crystal & system & method & remark & result \\
\hline
amorphous In-Ga-Zn oxide (In:Ga:Zn = 4:1:1) & In atom (bonded to 4 O; to 5 O without the defect; 2.38 Å from the defect) at an O vacancy (charge 0; the missing O was bonded to 2 In, 1 Ga and 1 Zn; nearest metals Ga at 1.3 Å, In at 2.0 Å, In at 2.4 Å, Zn at 2.5 Å and In at 3.5 Å) & HSE06 on r²SCAN geometries & such values missed their lab check, which had only other elements; a learned potential made the glass & ¹¹⁵In NQCC (C_Q) 319 MHz \\
low-density a-InGaZnO$_{4}$ (ρ = 4.75 g/cm³) & In atom (bonded to 5 O; 3.08 Å from the defect) at interstitial H (charge +1; as a hydroxyl; nearest metals Ga at 2.2 Å, Zn at 2.3 Å, Zn at 2.4 Å, In at 3.1 Å and Ga at 3.1 Å) & HSE06 on r²SCAN geometries & such values missed their lab check, which had only other elements; a learned potential made the glass; includes a lasting rearrangement of the glass & ¹¹⁵In NQCC (C_Q) -220 MHz \\
In-Ga-Zn oxide (amorphous, 3:1:2 metal atomic ratio) & In atom (bonded to 6 O at 2.07 to 2.36 Å), pristine, quenched model 6 & HSE06 on r²SCAN geometries & such values missed their lab check, which had only other elements; a learned potential made the glass & ¹¹⁵In NQCC (C_Q) 145 MHz \\
amorphous In2O3 & In atom (bonded to 5 O and 1 H; to 6 O without the defect; 1.96 Å from the defect) at an O vacancy holding two H (charge +2; as one H on metal and a hydroxyl; the missing O was bonded to 4 In; nearest metals In at 2.0 Å, In at 2.1 Å, In at 2.7 Å, In at 2.8 Å and In at 3.8 Å) & r²SCAN & such values missed their lab check, which had only other elements; a learned potential made the glass & ¹¹⁵In NQCC (C_Q) -213 MHz; quadrupolar asymmetry 0.86 \\
In-Ga-Zn oxide (amorphous, 5:1:6 metal atomic ratio) & In atom (bonded to 6 O; 2.51 Å from the defect) at interstitial H (charge +1; as a hydroxyl; nearest metals Zn at 2.4 Å, Zn at 2.5 Å, In at 2.5 Å, Zn at 2.5 Å and Ga at 2.6 Å) & LAK on r²SCAN geometries & such values missed their lab check, which had only other elements; a learned potential made the glass & ¹¹⁵In NQCC (C_Q) -229 MHz \\
indium gallium oxide (amorphous, 1 In per 1 Ga) & In atom (bonded to 7 O; to 6 O without the defect; 2.42 Å from the defect) at interstitial H (charge -1; as a hydroxyl; nearest metals In at 2.4 Å, Ga at 2.5 Å, In at 2.5 Å, In at 2.7 Å and Ga at 3.0 Å) & r²SCAN & such values missed their lab check, which had only other elements; a learned potential made the glass; metals trap two of the electrons, and in HSE06 such forms are almost never as stable as charge +1; includes a lasting rearrangement of the glass & ¹¹⁵In NQCC (C_Q) 197 MHz; quadrupolar asymmetry 0.67 \\
indium zinc oxide (amorphous, 2 In per 1 Zn) & In atom (bonded to 6 O at 2.05 to 2.37 Å), pristine, quenched model 1 & r²SCAN with semicore states & such values missed their lab check, which had only other elements; a learned potential made the glass; the sign means little, as η is near 1 & ¹¹⁵In NQCC (C_Q) 231 MHz \\
In-Ga-Zn oxide (amorphous, 2:1:1 metal atomic ratio) & In atom (bonded to 5 O; 3.78 Å from the defect) at an O vacancy holding one H (charge -1; as H on metal; the missing O was bonded to 1 Ga and 2 Zn; nearest metals Zn at 1.6 Å, Ga at 1.6 Å, Zn at 2.2 Å, Zn at 2.6 Å and In at 3.3 Å) & r²SCAN & such values missed their lab check, which had only other elements; a learned potential made the glass; the structure isn't a minimum in HSE06; it may ionize in a larger cell; metals trap two of the electrons, and in HSE06 such forms are almost never as stable as charge +1 & ¹¹⁵In NQCC (C_Q) 236 MHz; quadrupolar asymmetry 0.67 \\
In-Ga-Zn oxide (amorphous, 2:1:2 metal atomic ratio) & In atom (bonded to 5 O at 2.02 to 2.27 Å), pristine, quenched model 3 & r²SCAN & such values missed their lab check, which had only other elements; a learned potential made the glass; the sign means little, as η is near 1 & ¹¹⁵In NQCC (C_Q) -199 MHz; quadrupolar asymmetry 0.90 \\
amorphous In-Ga-Zn oxide (In:Ga:Zn = 10:1:1) & In atom (bonded to 6 O; 3.79 Å from the defect) at an O vacancy holding one H (charge -1; as H on metal; the missing O was bonded to 3 In; nearest metals In at 2.1 Å, In at 2.2 Å, In at 2.3 Å, In at 2.6 Å and In at 3.6 Å) & LAK on r²SCAN geometries & such values missed their lab check, which had only other elements; a learned potential made the glass; it may ionize in a larger cell; metals trap two of the electrons, and in HSE06 such forms are almost never as stable as charge +1 & ¹¹⁵In NQCC (C_Q) -315 MHz \\
indium gallium oxide (amorphous, 3 In per 1 Ga) & In atom (bonded to 6 O at 2.09 to 2.28 Å), pristine, quenched model 1 & r²SCAN with semicore states & such values missed their lab check, which had only other elements; a learned potential made the glass; the sign means little, as η is near 1 & ¹¹⁵In NQCC (C_Q) -149 MHz \\
In-Ga-Zn oxide (amorphous, 4:2:3 metal atomic ratio) & In atom (bonded to 6 O at 2.11 to 2.31 Å), pristine, quenched model 3 & r²SCAN with semicore states & such values missed their lab check, which had only other elements; a learned potential made the glass & ¹¹⁵In NQCC (C_Q) 170 MHz \\
In-Ga-Zn oxide (amorphous, 1:2:1 metal atomic ratio) & In atom (bonded to 5 O at 2.03 to 2.26 Å), pristine, quenched model 4 & r²SCAN with semicore states & such values missed their lab check, which had only other elements; a learned potential made the glass; the sign means little, as η is near 1 & ¹¹⁵In NQCC (C_Q) 196 MHz \\
In-Ga-Zn oxide (amorphous, 2:2:1 metal atomic ratio) & In atom (bonded to 6 O at 2.13 to 2.24 Å), pristine, quenched model 3 & HSE06 on r²SCAN geometries & such values missed their lab check, which had only other elements; a learned potential made the glass; the sign means little, as η is near 1 & ¹¹⁵In NQCC (C_Q) 135 MHz \\
amorphous In-Ga-Zn oxide (In:Ga:Zn = 1:3:2) & In atom (bonded to 5 O; to 6 O without the defect; 3.96 Å from the defect) at an O vacancy (charge +2; the missing O was bonded to 1 In and 3 Ga; nearest metals Ga at 2.2 Å, In at 2.3 Å, Ga at 2.5 Å, Ga at 2.6 Å and Ga at 3.0 Å) & HSE06 on r²SCAN geometries & such values missed their lab check, which had only other elements; a learned potential made the glass & ¹¹⁵In NQCC (C_Q) 160 MHz \\
In-Ga-Zn oxide (amorphous, 3:1:1 metal atomic ratio) & In atom (bonded to 5 O; to 6 O without the defect; 2.52 Å from the defect) at an O vacancy (charge 0; the missing O was bonded to 2 In, 1 Ga and 1 Zn; nearest metals In at 1.4 Å, Ga at 1.7 Å, Zn at 2.5 Å, In at 2.5 Å and In at 3.7 Å) & LAK on r²SCAN geometries & such values missed their lab check, which had only other elements; a learned potential made the glass & ¹¹⁵In NQCC (C_Q) -99 MHz \\
indium zinc oxide (amorphous, 1 In per 1 Zn) & In atom (bonded to 5 O at 2.09 to 2.22 Å), pristine, quenched model 1 & LAK on r²SCAN geometries & such values missed their lab check, which had only other elements; a learned potential made the glass; the sign means little, as η is near 1 & ¹¹⁵In NQCC (C_Q) -177 MHz \\